compound; symmetry; method; E_inv (G0W0, negative for inverted bands) [eV]; G0W0 class margin [eV]
Hf3AsN; #63; G0W0 from HSE06 with spin-orbit coupling; 0.11; 0.11
sodium silver cadmium sulfide NaAgCdS2; #10; G0W0 from HSE06 with spin-orbit coupling; 2.17; 2.17
Sc2TeS2; #71; G0W0 from HSE06 with spin-orbit coupling; 2.64; 2.64
Mg2SnSiN4; #121; G0W0 from HSE06 with spin-orbit coupling; 3.96; 3.96